DFT results

Q: What does DFT (r2SCAN) give for the (001) facet of Hf₅Ru₆Sn intermetallic (No. 71) (t_film = 13.6 Å)?
A: The mean distance to the nearest neighbour is 2.721 Å, the distance between the film's outermost nuclei is 11.50 Å and the shortest distance between two atoms is 2.630 Å.

Task: estimate the DFT (r2SCAN) result for ScHfIr2 (Immm).
Answer: lattice constant a 4.417 Å, lattice constant b 4.420 Å, lattice constant c 6.960 Å, density 14.86 g/cm³, mean distance to the nearest neighbour 2.811 Å and mean distance from Sc to its 14 nearest neighbours 2.997 Å

Q: What does DFT (r2SCAN) give for the (010) facet of Ni₃AgSn₃ intermetallic (No. 8) (t_film = 4.1 Å)?
A: The mean distance to the nearest neighbour is 2.501 Å, the distance between the film's outermost nuclei is 2.721 Å and the shortest distance between two atoms is 2.425 Å.

Task: estimate the WC result for iridium at the magnesium position in magnesium dioxide (MgO₂) (No. 205) (site fraction 1/8) (remark: doubtful: it includes the strain energy of another functional's geometry).
Answer: substitution energy 5.98 eV

Task: estimate the DFT (PBEsol) result for hydrogen at the oxygen position in barium magnesium uranium oxide (Ba₂MgUO₆) (No. 225) (site fraction 1/18).
Answer: substitution energy 4.19 eV

Q: What does N12-SX give for the (100) surface of Ba4As2O (I4mm) (12.6 Å film)?
A: The ionization energy is 2.16 eV.

Q: What does hybrid DFT (HSE06) give for the (100) facet of francium potassium chromium oxide (FrK₂CrO₄) (No. 121) (t_film = 9.6 Å)?
A: The computed band gap is 1.84 eV.

Task: estimate the r2SCAN+D3(BJ) result for AuAlGeSe₄ (No. 5).
Answer: mean electron mass 0.16 m_e

Q: What does r2SCAN+rVV10 give for Lu substituting for Sn in cubic BaSnO3 (Pm-3m) (1 in 8)?
A: The substitution energy is -3.08 eV.

Q: What does HSE03 give for MnAl₂ intermetallic (No. 63)?
A: The net spin moment of the cell is 34.85 μB and the largest spin moment on one atom is 3.426 μB.

Q: What does DFT (r2SCAN) give for Pb substituting for Ge (site 2 of 3) in SnGe6Si (I-4) (1 in 24)?
A: The substitution energy is 0.86 eV.

Task: estimate the hybrid DFT (HSE06) result for the (100) surface of MgAgCu2 (I4/mmm) (5.8 Å film).
Answer: computed band gap 0.00 eV

Task: estimate the MACE-MPA-0 (machine-learned potential) result for YAu₃Ga₂ intermetallic (No. 12).
Answer: volume 19.5 Å³/atom

Q: What does DFT (r2SCAN) give for chromium molybdenum carbide (CrMoC) (No. 46)?
A: The density is 8.507 g/cm³, the mean distance to the nearest neighbour is 2.205 Å, the lattice constant a is 4.841 Å, the lattice constant b is 5.068 Å, the lattice constant c is 5.090 Å and the mean distance from Cr to its 4 nearest neighbours is 2.219 Å.

Q: What does DFT (r2SCAN) give for AgAu₃C₄N₄S₄ (No. 1)?
A: The mean electron mass is 0.51 m_e.

Task: estimate the hybrid DFT (HSE06) result for sodium at the bismuth position (site 2 of 2) in rhombohedral barium bismuth oxide (site fraction 1/8).
Answer: substitution energy 0.25 eV

Task: estimate the hybrid DFT (HSE06) result for the (110) surface of IrRhZnGa (F-43m) (8.5 Å film).
Answer: work function 4.76 eV

Q: What does TM give for cadmium at the indium position in barium ruthenium indium oxide (Ba₂RuInO₆) (No. 225) (site fraction 1/4) (remark: not the ground state)?
A: The computed widest gap near the Fermi level is 0.420 eV and the computed gap between filled and empty levels is 0.000 eV.

Q: What does PET-OMAD-S (machine-learned potential) give for lead at the silicon position (4-fold site) in calcium nickel aluminum silicide (Ca₂Ni₄AlSi₃) (No. 21) (site fraction 1/9)?
A: The substitution energy is 1.54 eV.

Q: What does hybrid DFT (HSE06) give for Mg4Sn3 (Immm) (remark: doubtful: it includes the strain energy of another functional's geometry)?
A: The energy of formation is -0.10 eV/atom.

Task: estimate the DFT (r2SCAN) result for the (001) facet of ruthenium aluminum phosphide (Ru₆Al₅P) (No. 71) (t_film = 18.8 Å).
Answer: mean distance to the nearest neighbour 2.508 Å, distance between the film's outermost nuclei 17.02 Å and shortest distance between two atoms 2.417 Å

Q: What does DFT (PBEsol) give for La₃AuAl₃ intermetallic (No. 12)?
A: The lattice constant a is 10.79 Å, the lattice constant b is 4.719 Å and the lattice constant c is 13.68 Å.

Task: estimate the GAM result for the (110) facet of TiTaMoAl intermetallic (No. 99) (t_film = 9.2 Å) (remark: doubtful: it includes the strain energy of another functional's geometry).
Answer: surface energy 2.81 J/m2

Q: What does r2SCAN+D3(BJ) give for vanadium at the niobium position in niobium tungsten molybdenum sulfide (NbWMoS₆) (No. 156) (site fraction 1/4)?
A: The lattice constant a is 3.213 Å, the lattice constant c is 18.27 Å, the mean distance from the doped site to its 6 nearest neighbours is 2.387 Å and the change in volume per atom is -0.554 %.